Calculated properties

At the LDA level, tetragonal YAlN2 (P4/mmm) (remark: doubtful: it includes the strain energy of another functional's geometry) shows a mixing energy relative to YN and AlN in the Fm-3m structure of 492.4 meV/atom.